DFT results

GGA-PBEsol predicts that hcp Cu (space group P63/mmc) (-2% biaxial strain in the (0001) plane) (remark: without LO-TO splitting) has a top optical phonon of 255 cm-1.

PET-OMat-S (machine-learned potential) gives NbVO₄ (space group Cmmm) (biaxially strained by +1.5% in the (001) plane, cell otherwise fixed) an energy relative to the unstrained cell of 6.133 meV/atom and a mean in-plane stress, positive in tension of 5.401 GPa.

GGA-PBE gives CuCo (space group R3̄m) (uniaxially strained by +0.75% along [112̄0]) a net moment of 0.79 μB/atom.

r2SCAN+rVV10 predicts that 4H-zinc(II) sulfide (biaxially strained by +1.6% in the (0001) plane, cell otherwise fixed) has a computed smallest direct gap of 2.385 eV. In the lab, unstrained ZnS (4H, P63mc) shows a band gap of 3.85 eV.

r²SCAN gives a 2D sheet of titanous chloride (TiCl₃) (in the AlCl₃ lattice) a largest spin moment on one atom of 0.791 μB.

SevenNet-l3i5 (machine-learned potential) gives Ba₄SbNbS₈ (space group C2/m) (uniaxially strained by -1.2% along [010]) an energy relative to the unstrained cell of 0.792 meV/atom and a uniaxial stress, positive in tension of -0.763 GPa.

WC predicts that Nb₂CAs MAX phase (space group P6₃/mmc) ((0001)-plane biaxial strain: -2.4%) has a density of states within about 0.2 eV of the Fermi level of 0.381 states/eV per atom.

GGA-PBEsol predicts that Cu₃Co (space group Cmmm) ((001)-plane biaxial strain: +3%) has a net moment of 0.33 μB/atom.